formula	case	functional	remark	reaction energy per molecule relative to the uncoated surface and gas-phase molecules (negative = favorable) [eV]
clean anatase TiO2(101) surface	ordered monolayer of the phosphonic acid C11H23O3P (R-PO(OH)2 → RPO3H* + H*, R = undec-10-enyl, H* on a surface anion), 2.58 × 10¹⁴ molecules/cm², 1 per cell	optB88-vdW on rev-vdW-DF2 geometries	not checked against measurements	-3.51